Computed values

Pt3SSe5 [P3m1, #156], +3% biaxial strain in the (0001) plane, other dimensions held / GGA-PBEsol / DOS near EF (about ±0.2 eV): 0.231 states/eV per atom
RuNiAl2 [P4/mmm], +2% biaxial strain in the (110) plane, other dimensions held / LDA (VWN) / DOS near EF (about ±0.2 eV): 0.357 states/eV per atom / average Fermi velocity: 5.254 10⁵ m/s